Simulation summary

Q: What does SevenNet-l3i5 (machine-learned potential) give for CoPtSi$_{2}$ (No. 26)?
A: The E$_{f}$ is -0.61 eV atom⁻¹.

Q: What does MS-B86bl give for ordered In$_{0.75}$Al$_{0.25}$Sb (No. 123)?
A: The E$_{f}$ is 0.02 eV atom⁻¹.

Task: estimate the r2SCAN+SOC result for C$_{2}$H$_{6}$Zn (No. 14) (remark: doubtful: it includes the strain energy of another functional's geometry).
Answer: E$_{f}$ -0.09 eV atom⁻¹

Q: What does PBEsol give for ordered Sc$_{2}$CS$_{0.5}$Te$_{0.25}$Se$_{0.25}$ (No. 44)?
A: The E$_{f}$ is -1.24 eV atom⁻¹.

Q: What does optB88-vdW give for AgCu$_{2}$VSe$_{4}$ (No. 111)?
A: The E$_{f}$ is -0.34 eV atom⁻¹.

Q: What does r2SCAN give for KLiSeO$_{4}$ (No. 119) (remark: doubtful: a missing or small moment may come from starting with too little spin, or none)?
A: The E$_{f}$ is -0.76 eV atom⁻¹.

Q: What does r2SCAN give for Na$_{2}$LiCa$_{6}$N$_{3}$S$_{3}$ (No. 12)?
A: The E$_{f}$ is -1.30 eV atom⁻¹.

Task: estimate the rVV10 result for C$_{7}$H$_{7}$NO$_{3}$Te (No. 2).
Answer: E$_{f}$ -0.15 eV atom⁻¹

Q: What does rMS-RPBEl give for Pt$_{4}$Al$_{5}$Ge (No. 65)?
A: The E$_{f}$ is -0.73 eV atom⁻¹.

Task: estimate the r2SCAN result for TiFePtNi (No. 99).
Answer: E$_{f}$ -0.44 eV atom⁻¹

Q: What does PET-OMat-S (machine-learned potential) give for MnBGe (No. 11)?
A: The E$_{f}$ is -0.08 eV atom⁻¹.

Task: estimate the PBEsol result for Na$_{2}$PtS$_{2}$ (No. 71).
Answer: E$_{f}$ -0.87 eV atom⁻¹

Q: What does PET-OMat-S (machine-learned potential) give for zinc germanium arsenide (ZnGeAs$_{2}$) (No. 115)?
A: The E$_{f}$ is -0.14 eV atom⁻¹.
Measurements on ZnGeAs2 (I-42d) find a formation enthalpy of -73.2 kJ/mol.

Task: estimate the r2SCAN result for LaRuC$_{2}$ (No. 76).
Answer: E$_{f}$ -0.31 eV atom⁻¹

Q: What does SevenNet-0 (machine-learned potential) give for ordered W$_{0.5}$Mo$_{0.5}$IrCo$_{2}$ (No. 38)?
A: The E$_{f}$ is -0.17 eV atom⁻¹.

Task: estimate the optB88-vdW result for ordered MgS$_{0.2}$Se$_{0.8}$ (No. 71) (remark: doubtful: it includes the strain energy of another functional's geometry).
Answer: E$_{f}$ -1.42 eV atom⁻¹

Task: estimate the SOGGA11 result for ordered In$_{0.75}$Ga$_{0.25}$Te$_{0.25}$Se$_{0.5}$S$_{0.25}$ (No. 1) (remark: doubtful: it includes the strain energy of another functional's geometry).
Answer: E$_{f}$ -0.40 eV atom⁻¹

Q: What does MS1 give for V$_{2}$Co$_{4}$PtGeSi$_{4}$ (No. 107) (remark: doubtful: it includes the strain energy of another functional's geometry)?
A: The E$_{f}$ is -0.40 eV atom⁻¹.

Task: estimate the LDA result for HfSSe (Pm) (remark: doubtful: it includes the strain energy of another functional's geometry).
Answer: E$_{f}$ -1.50 eV atom⁻¹

Q: What does PBEsol give for Fe$_{4}$Co$_{4}$PtNi (No. 38)?
A: The E$_{f}$ is -0.01 eV atom⁻¹.

Q: What does vdW-DF2 give for Cs2TlBr3 (Immm)?
A: The E$_{f}$ is -1.94 eV atom⁻¹.

Task: estimate the HSE06 result for Sr5Bi2OS (P4/mmm).
Answer: E$_{f}$ -1.69 eV atom⁻¹

Task: estimate the PET-MAD-S 1.6+D3(BJ) (machine-learned potential) result for CaCd$_{3}$Se$_{2}$Te$_{2}$ (No. 156).
Answer: E$_{f}$ -0.87 eV atom⁻¹

Task: estimate the PBEsol result for ordered In$_{0.6}$Ga$_{0.4}$As$_{0.6}$Sb$_{0.4}$ (No. 119).
Answer: E$_{f}$ -0.14 eV atom⁻¹